First-principles data

[DFT (PBEsol)] Y2Pt4InGa3 (P-4m2), neutral Pt vacancy (site 3 of 3), 30-atom cell, from the pure elements: E_f = 1.75 eV
[HSE06 hybrid DFT] HfTi3P2 (I4mm), V_P⁰ (next to 4 Hf and 5 Ti), 30-atom cell, from the pure elements (remark: doubtful: it includes the strain energy of another functional's geometry): E_f = 5.55 eV